DFT results

Within HSE06 on r2SCAN geometries, an In atom (neighbours O at 2.03, 2.10, 2.12, 2.17 and 2.24 Å; nearest metal Ga at 2.96 Å; 4.79 Å from the defect) at an O vacancy (charge +1; the missing O was bonded to 1 In, 1 Ga and 2 Zn; nearest metals Ga at 1.8 Å, Zn at 2.1 Å, Zn at 2.1 Å, In at 2.7 Å and In at 3.2 Å) in am-InGaZnO4 (remark: a learned potential made the glass; this form is never the stable one in HSE06) is found to have a Ns↑ − Ns↓ in the atom's PAW sphere of 0.002 electrons, a p spin population ρp inside the atom's PAW sphere of 0.001 electrons and a d-projected spin population within the atomic PAW sphere of 0.000 electrons. Within HSE06 on r2SCAN geometries, a Zn atom (neighbours O at 1.94, 1.96, 1.96 and 2.03 Å; nearest metal Zn at 2.64 Å; 3.41 Å from the defect) at an O vacancy (charge +1; the missing O was bonded to 1 Ga and 2 Zn; nearest metals Ga at 1.7 Å, Zn at 1.9 Å, Zn at 2.8 Å, Ga at 3.3 Å and Zn at 3.4 Å) in a-In–Ga–Zn–O with cation ratio In:Ga:Zn = 1:1:4 (remark: a learned potential made the glass; this form is never the stable one in HSE06) is found to have a Ns↑ − Ns↓ in the atom's PAW sphere of -0.002 electrons, a p spin population ρp inside the atom's PAW sphere of -0.002 electrons and a d-projected spin population within the atomic PAW sphere of 0.001 electrons. An In atom (neighbours O at 2.03, 2.05, 2.09, 2.18 and 2.30 Å; nearest metal In at 3.13 Å; 3.71 Å from the defect) at an O vacancy (charge +1; the missing O was bonded to 1 In and 2 Zn; nearest metals Zn at 1.8 Å, In at 2.1 Å, Zn at 2.5 Å, In at 3.5 Å and In at 3.5 Å) in amorphous In-Zn oxide (In:Zn = 2:1) was studied in HSE06 on r2SCAN geometries (remark: a learned potential made the glass; this form is never the stable one in HSE06), where its Ns↑ − Ns↓ in the atom's PAW sphere equals -0.001 electrons, its p spin population ρp inside the atom's PAW sphere equals -0.001 electrons and its d-projected spin population within the atomic PAW sphere equals 0.000 electrons. Within r²SCAN, an O atom (neighbours Ga at 1.83 Å (which has 5 O), Ga at 1.83 Å (3 O), Zn at 1.90 Å (4 O); 2.94 Å from the defect) at an O vacancy (charge +1; the missing O was bonded to 3 Ga; nearest metals Ga at 1.7 Å, Ga at 1.8 Å, Ga at 1.9 Å, Zn at 3.5 Å and Zn at 3.5 Å) in a-In–Ga–Zn–O with cation ratio In:Ga:Zn = 1:3:2 (remark: a learned potential made the glass; this form is never the stable one in HSE06) is found to have a Ns↑ − Ns↓ in the atom's PAW sphere of 0.006 electrons and a p spin population ρp inside the atom's PAW sphere of 0.050 electrons. An In atom (neighbours O at 2.10, 2.12, 2.13, 2.19 and 2.21 Å; nearest metal Zn at 2.97 Å; 4.06 Å from the defect) at an O vacancy (charge +1; the missing O was bonded to 1 In, 1 Ga and 2 Zn; nearest metals Ga at 1.9 Å, In at 2.0 Å, Zn at 2.0 Å, Zn at 2.8 Å and Zn at 2.9 Å) in a-In–Ga–Zn–O with cation ratio In:Ga:Zn = 5:1:6 was studied in LAK on r2SCAN geometries (remark: a learned potential made the glass; it may ionize in a larger cell; this form is never the stable one in HSE06), where its Ns↑ − Ns↓ in the atom's PAW sphere equals 0.003 electrons, its p spin population ρp inside the atom's PAW sphere equals 0.001 electrons and its d-projected spin population within the atomic PAW sphere equals 0.000 electrons. Within HSE06 on r2SCAN geometries, a Ga atom (neighbours O at 1.88, 1.90, 1.95 and 2.08 Å; H at 1.59 Å; nearest metal Ga at 2.94 Å; 1.59 Å from the defect) at an O vacancy holding one H (charge 0; as H on metal; the missing O was bonded to 3 Ga; nearest metals Ga at 1.7 Å, Ga at 1.9 Å, Ga at 2.1 Å, Ga at 2.8 Å and Ga at 3.1 Å) in am-Ga2O3 (remark: a learned potential made the glass; this form is never the stable one in HSE06) is found to have a Ns↑ − Ns↓ in the atom's PAW sphere of 0.008 electrons, a p spin population ρp inside the atom's PAW sphere of 0.008 electrons and a d-projected spin population within the atomic PAW sphere of 0.002 electrons. An In atom (neighbours O at 2.09, 2.09, 2.13, 2.16 and 2.21 Å; nearest metal Ga at 3.11 Å; 3.81 Å from the defect) at an O vacancy (charge +1; the missing O was bonded to 4 In; nearest metals In at 2.2 Å, In at 2.3 Å, In at 2.3 Å, Ga at 3.3 Å and Ga at 3.6 Å) in amorphous indium gallium oxide with an atomic In:Ga ratio of 1:2 was studied in LAK on r2SCAN geometries (remark: a learned potential made the glass; it may ionize in a larger cell; this form is never the stable one in HSE06), where its Ns↑ − Ns↓ in the atom's PAW sphere equals 0.004 electrons, its p spin population ρp inside the atom's PAW sphere equals 0.000 electrons and its d-projected spin population within the atomic PAW sphere equals 0.001 electrons. A Ga atom (neighbours O at 1.88, 1.90 and 1.90 Å; nearest metal Ga at 2.83 Å; 1.98 Å from the defect) with the most spin in its sphere at an O vacancy (charge +1; the missing O was bonded to 3 Ga; nearest metals Ga at 2.0 Å, Ga at 2.4 Å, Ga at 2.5 Å, Ga at 3.1 Å and Zn at 3.5 Å) in amorphous gallium zinc oxide with an atomic Ga:Zn ratio of 5:1 was studied in LAK on r2SCAN geometries (remark: a learned potential made the glass; this form is never the stable one in HSE06), where its Ns↑ − Ns↓ in the atom's PAW sphere equals 0.200 electrons, its p spin population ρp inside the atom's PAW sphere equals 0.132 electrons and its d-projected spin population within the atomic PAW sphere equals -0.001 electrons. An O atom (neighbours Ga at 1.83 Å (which has 4 O), Zn at 1.96 Å (3 O), In at 2.08 Å (6 O); 3.22 Å from the defect) at an O vacancy (charge +1; the missing O was bonded to 1 In, 1 Ga and 2 Zn; nearest metals Zn at 1.9 Å, Zn at 1.9 Å, Ga at 2.0 Å, In at 2.4 Å and In at 3.3 Å) in amorphous In-Ga-Zn oxide (In:Ga:Zn = 2:3:1) was studied in LAK on r2SCAN geometries (remark: a learned potential made the glass; the structure isn't a minimum in HSE06; this form is never the stable one in HSE06), where its Ns↑ − Ns↓ in the atom's PAW sphere equals 0.006 electrons and its p spin population ρp inside the atom's PAW sphere equals 0.045 electrons. Within HSE06 on r2SCAN geometries, a Zn atom (neighbours O at 1.95, 1.96, 1.98 and 2.04 Å; nearest metal Zn at 2.74 Å; 3.92 Å from the defect) at an O vacancy holding one H (charge 0; as H on metal; the missing O was bonded to 4 Zn; nearest metals Zn at 1.7 Å, Zn at 1.8 Å, Zn at 2.3 Å, Zn at 3.2 Å and Zn at 3.4 Å) in amorphous indium zinc oxide with an atomic In:Zn ratio of 1:2 (remark: a learned potential made the glass; this form is never the stable one in HSE06) is found to have a Ns↑ − Ns↓ in the atom's PAW sphere of 0.000 electrons, a p spin population ρp inside the atom's PAW sphere of 0.002 electrons and a d-projected spin population within the atomic PAW sphere of 0.009 electrons. An In atom (neighbours O at 2.09, 2.13, 2.14, 2.16 and 2.22 Å; nearest metal Zn at 2.96 Å; 4.01 Å from the defect) at interstitial H (charge 0; as H on metal; nearest metals Zn at 1.7 Å, Zn at 2.0 Å, Zn at 2.2 Å, Zn at 2.7 Å and Zn at 2.8 Å) in amorphous indium zinc oxide with an atomic In:Zn ratio of 1:3 was studied in HSE06 on r2SCAN geometries (remark: a learned potential made the glass; the structure isn't a minimum in HSE06; this form is never the stable one in HSE06), where its Ns↑ − Ns↓ in the atom's PAW sphere equals -0.002 electrons, its p spin population ρp inside the atom's PAW sphere equals 0.000 electrons and its d-projected spin population within the atomic PAW sphere equals 0.002 electrons. Within LAK on r2SCAN geometries, an In atom (neighbours O at 2.10, 2.12, 2.12, 2.23, 2.28 and 2.46 Å; nearest metal Ga at 2.93 Å; 5.3 Å from the defect) at an O vacancy (charge +1; the missing O was bonded to 2 In and 1 Ga; nearest metals In at 1.7 Å, In at 2.1 Å, Ga at 2.1 Å, Ga at 3.2 Å and Zn at 3.4 Å) in a-In–Ga–Zn–O with cation ratio In:Ga:Zn = 2:1:2 (remark: a learned potential made the glass; it may ionize in a larger cell; this form is never the stable one in HSE06) is found to have a Ns↑ − Ns↓ in the atom's PAW sphere of 0.003 electrons, a p spin population ρp inside the atom's PAW sphere of 0.001 electrons and a d-projected spin population within the atomic PAW sphere of 0.001 electrons.